Calculated properties

We ran LAK on a 2D sheet of Sn<sub>2</sub>Se<sub>3</sub>S and found that its electron affinity is 5.23 eV.
When HfNb<sub>3</sub>O<sub>8</sub> (space group Cmmm, No. 65) (-0.8% uniaxial strain along [100]) is calculated with MACE-MPA-0 (machine-learned potential), the mean atomic volume is 12.4 Å^3/atom.